r2SCAN ΔSCF on HSE06 geometries run on Si(001) with an overlayer of HfO₂, Si atom (bonded to 3 Si at 2.32 to 2.35 Å and 1 Sb at 2.60 Å; bonded to the added Sb; 1.9 Å into the Si from the interface) at a Si dangling bond (backed by three Si) with Sb in place of the Si (charge 0; 0.3 Å into the Si from the interface) in a stack (remark: atoms' shifts narrowly missed their lab check; one small model of the interface; the frozen core made Si's shifts 12% too large in test molecules) finished: ΔEB(Si 2p) relative to the same atom in the defect-free system = 0.24 eV
r2SCAN run on HfZrO4 (P-1), Ge on Hf's site, an ordered alloy finished: number of unpaired spins in charge state +2 = 0.0, number of unpaired spins in charge state +1 = 1, number of unpaired spins in charge state 0 = 0.0, number of unpaired spins in charge state -2 = 0.0
r2SCAN run on monoclinic HfO2 (P21/c), As on Hf's site, charge +1 (remark: such values missed their lab check) finished: O 1s binding energy shift relative to defect-free bulk in the initial-state approximation (single atom 3.5 Å from the defect centre) = 0.14 eV, O 1s binding energy shift relative to defect-free bulk in the initial-state approximation (single atom 3.7 Å from the defect centre) = 0.22 eV
r2SCAN run on elemental silver (Ag) (Fm3̄m, No. 225), molybdenum replacing silver at the intrinsic stacking fault on the (111) plane (remark: this method missed its lab check) finished: Δγ per 1% of sites (dilute random solution estimate) = 1.4 mJ/m²
rev-vdW-DF2 run on the reaction MoCl5* + Al* → MoCl4* + AlCl* on Mo(321) (remark: the barrier may be far too high, as the path may not begin at the reactant's lowest pose) finished: dTS(Mo-Cl), breaking bond = 2.89 Å, Cl–Al distance in the transition state, forming bond = 2.50 Å, abs(ν_imag) at the TS, rigid slab = 70 cm^-1, q_Bader(ads) at the TS = -1.10 e, ΔE_ZPE‡ for the forward reaction = -0.01 eV
PBEsol run on wurtzite AlN co-doped with Zn (16.7% of cation sites) and Ti (16.7% of cation sites), stress-free, Al₃₂Zn₈Ti₈N₄₈ SQS supercell, one configuration, monodomain (remark: not checked against measurements) finished: stress-form piezoelectric constant (e33) = 1.70 C m⁻², stress-form piezoelectric constant (e31) = -0.58 C m⁻², stress-form piezoelectric constant (e15) = -0.26 C m⁻², effective thin-film piezoelectric coefficient e31,f = -1.33 C m⁻²
RPBE run on CaF2-type cobalt disilicide, scandium-for-cobalt substitution (Sc_Co) (remark: not checked against measurements) finished: lowest principal value of the force dipole tensor (positive when it dilates the crystal) = 4.0 eV, P2, elastic dipole tensor eigenvalue with P1 ≤ P2 ≤ P3 (positive for expansion) = 23.9 eV, largest principal value of the elastic dipole tensor (positive for lattice expansion) = 23.9 eV
HSE06 ΔSCF on r2SCAN geometries run on amorphous InGaZnO₄ with a low mass density of 5.53 g cm⁻³, metal atom (of those within 4 Å) whose 1s level changes most at interstitial H (charge +1) (remark: not checked against measurements; a learned potential made the glass; without the cell's charged background, about 0.2 eV higher per unit of positive charge; some sites include a lasting rearrangement of the glass) finished: average In 3d chemical shift for indium bonded to 5 O (7 sites, relative to the mean indium binding energy in the defect-free film) = 0.41 eV, average In 3d chemical shift for indium bonded to 6 O (4 sites, relative to the mean indium binding energy in the defect-free film) = -0.05 eV
PBEsol run on Si (Fd-3m), ordered alloy with Ga on 1 of 16 Si sites, neutral Si15Ga cell of symmetry F-43m, in shear on (111) along [11-2], other stresses relaxed finished: true shear stress τ at γ = 1.4% = 0.50 GPa, true shear stress τ at γ = 3.5% = 1.24 GPa, true shear stress τ at γ = 7% = 2.52 GPa, true shear stress τ at γ = 10.5% = 3.74 GPa, true shear stress τ at γ = 14% = 4.73 GPa, true shear stress τ at γ = 17.5% = 5.44 GPa
HSE06 run on aluminum antimonide (AlSb), interstitial tungsten (Wᵢ) (remark: a lower state may be missing; spin-orbit coupling matters here, and is left out; less sure for a partly filled d or f shell; this method missed its lab check) finished: transition level ε(+1/0) measured from the VBM = 0.60 eV, transition level ε(+1/0) measured down from the CBM = 1.16 eV
detailed balance with unit sticking on rev-vdW-DF2 run on CoCp(CO)2 adsorbed on Al/Co-terminated CoAl(110) (remark: this method missed its lab check on binding energies; the program warned about an electronic state) finished: common logarithm of the desorption rate coefficient k_des in s⁻¹ at 200 °C = -11.8, common logarithm of the desorption rate coefficient k_des in s⁻¹ at 300 °C = -6.5, common logarithm of the desorption rate coefficient k_des in s⁻¹ at 400 °C = -2.9
r2SCAN+rVV10 run on AlN(101̄0) surface with every topmost Al capped by one NH₂ and every topmost N by one H, surface N atom (bonded to 2 H and Al, and to Al of the adsorbate; donating 2 H bonds to N; level with the adsorbate-free surface's top heavy atom) beside the adsorbed product of the step N-H* + AlMe2Cl → N-AlMeCl* + CH4, θ = 1.08 nm⁻² (remark: the product may have lower forms) finished: minimum N–H bond length = 1.02 Å, max. N-H bond distance = 1.03 Å, bond length d(N-Al) = 1.89 Å, N–Al bond length to the adsorbate = 1.93 Å, shortest H···N distance as hydrogen-bond donor = 2.12 Å
harmonic transition-state theory on optB88-vdW//rev-vdW-DF2 run on elementary step CH₃C(C)CH* + * → CH₃CC* + CH* on Si-terminated Mo₅Si₃(110) (remark: the same calculation in rev-vdW-DF2 missed its lab check on barriers) finished: log10 of the forward rate constant in s⁻¹ at 200 °C = 4.7, log10 of the forward rate constant in s⁻¹ at 300 °C = 6.1, log10 of the forward rate constant in s⁻¹ at 400 °C = 7.1, log10(k_rev/s⁻¹) at 300 °C, per site at unit coverages = 4.1
B3LYP-D4/C-PCM with no outer waters run on aqueous-phase [Si(C₄H₅O₆)(OH)₃], tetrahedral, singlet, ligand bound by 1 alcohol O, protonated at alcohol O and carboxyl O ×2; ligand, in any protonation state: L-tartrate finished: O-H bond distance (most positive H) = 0.977 Å, ZPVE = 387.1 kJ mol⁻¹, CN_Si = 4
HSE06 on r2SCAN geometries run on amorphous 2:1:1 indium-gallium-zinc oxide, O atom (neighbours Ga at 1.88 Å (which has 3 O), In at 2.15 Å (6 O), In at 2.16 Å (5 O); 2.87 Å from the defect) at an O vacancy (charge +1; the missing O was bonded to 1 In and 2 Ga; nearest metals Ga at 1.8 Å, In at 2.0 Å, Ga at 2.2 Å, Zn at 3.4 Å and In at 3.6 Å) (remark: not checked against measurements; a learned potential made the glass; this form is never the stable one in HSE06) finished: ¹⁷O isotropic hfcc = -47.6 MHz, smallest-magnitude principal component of the oxygen-17 hyperfine interaction = -39.5 MHz, intermediate-magnitude principal value of the ¹⁷O hyperfine tensor = -40.0 MHz, largest-magnitude principal value of the ¹⁷O hyperfine tensor = -63.2 MHz
ωB97M-V/SMD//B3LYP-D4 run on the aqueous cleavage of the Nb-O bond of NbO(OH)2-ONbO(OH)2 (a cluster model of Nb2O5) by HF with H3O⁺, 3 further explicit waters, etchant at 1 mol/L, its parts already together, a path on which the metal first binds the new group (remark: this method missed its lab check; includes the metal's uptake of water; the metal may hold too few waters; forms with a further bridge, which can be much lower, were left out) finished: ΔEel(separated reactants → reactant complex) = -117.3 kJ mol⁻¹, relative electronic energy of TS1 (Nb–F formation and H transfer, separated reactants set to zero) = -88.5 kJ mol⁻¹, electronic energy change from separated reactants to the intermediate in which the metal has gained a ligand other than water and the bond is still intact = -169.7 kJ mol⁻¹, electronic energy of the second transition state (Nb–O bond breaking) with respect to the isolated reactants = -122.6 kJ mol⁻¹, electronic energy of the product complex relative to the isolated reactants = -139.5 kJ mol⁻¹
r2SCAN with semicore states run on amorphous In-Ga-Zn oxide (In:Ga:Zn = 10:1:1), O atom (bonded to 3 In and 1 Zn at 1.92 to 2.28 Å), defect-free, quenched sample 1 (remark: such values missed their lab check; a learned potential made the glass) finished: ¹⁷O NMR quadrupolar coupling parameter C_Q = -2.64 MHz
rev-vdW-DF2 run on splitting of CHOH* into CH* and OH* on the tetragonal MoSi₂(112) surface with silicon as the outermost layer finished: dTS(C-O), breaking bond = 1.79 Å, abs(ν_imag) at the TS, rigid slab = 344 cm^-1, q_Bader(ads) at the TS = -1.43 e, ΔE_ZPE‡ for the forward reaction = -0.04 eV
r2SCAN-D4/SMD//B3LYP-D4 run on F⁻-induced Si–Ge bond scission in the SiGe model cluster Si(GeH₃)(OH)₂-GeH₃ in water, 3 added explicit waters, c(etchant) = 1 mol/L, along the associative path (remark: this method missed its lab check; the change with temperature is unreliable; ωB97M-V's barriers for Ge and SiGe are far above those from measured etch rates) finished: log10 of the Eyring rate constant per bond (s⁻¹) at 80 °C and 1 M etchant = 5.2
transition-state theory on r2SCAN+rVV10 run on methylated amorphous SiO2 (a model of SiOCH), with 2.8 Si-CH3 and 1.4 OH per nm², reaction O-H* + SiMe3Cl → O-SiMe3* + HCl (SiMe3Cl = chlorotrimethylsilane), 1.45 nm² cell, gas at 10 Pa (remark: this method missed its lab check on sticking probabilities; one patch of a glass that a learned potential made; the slab may have a lower form) finished: base-10 logarithm of the per-site net rate in s⁻¹ at 150 °C, assuming no competing reactions = -10.3, base-10 logarithm of the per-site net rate in s⁻¹ at 250 °C, assuming no competing reactions = -8.4, base-10 logarithm of the per-site net rate in s⁻¹ at 350 °C, assuming no competing reactions = -7.1, base-10 logarithm of the per-site net rate in s⁻¹ at 450 °C, assuming no competing reactions = -6.2
LAK ΔSCF on r2SCAN geometries run on monoclinic HfO₂(010) slab contacted on both sides by TiN(001), with a surplus of 3.7 O atoms nm⁻², O atom (bonded to 2 Hf at 1.98 to 2.00 Å and 1 La at 2.21 Å; bonded to the added La; 2.4 Å into the monoclinic HfO2(010) from the electrode's outer plane) at La on Ti's site (0.5 Å outside the electrode's outer plane) in a stack (remark: atoms' shifts narrowly missed their lab check; one small model of the interface; the shift's zero is unsure by a few tenths of an eV) finished: ΔEB(O 1s) with respect to the mean EB 3 to 5.5 Å from the metal in monoclinic HfO₂(010) without the defect = -0.46 eV
PBEsol run on Al₀.₇₅Sc₀.₂₅N in the flat-layer P6_3/mmc-type hexagonal structure (planarity imposed), with Ca on 2.08% and Hf on 2.08% of cation sites, zero pressure, one Al₃₄Sc₁₂HfCaN₄₈ SQS (remark: not checked against measurements) finished: energy difference from the wurtzite phase, E − E_wurtzite = 73.6 meV per formula unit
RPBE on r2SCAN geometries run on zirconium diboride (ZrB₂) (P6/mmm, No. 191), tungsten diffusion by exchange with a vacancy, Zr-site species + V_Zr pair, chemical-potential range cut off by elemental precipitation or spontaneous vacancies, stability against other compounds not imposed (remark: the same calculation in r2SCAN missed its lab check; may not be converged with the cell's size; diffusion in real samples may be far faster) finished: activation energy of diffusion with equilibrium vacancies, Zr-rich = 10.94 eV, activation energy of diffusion with equilibrium vacancies, B-rich = 7.95 eV
ωB97M-V without VV10//ωB97X-D3(BJ) run on gaseous PH2, name: phosphorus dihydride finished: electric dipole moment = 0.48 D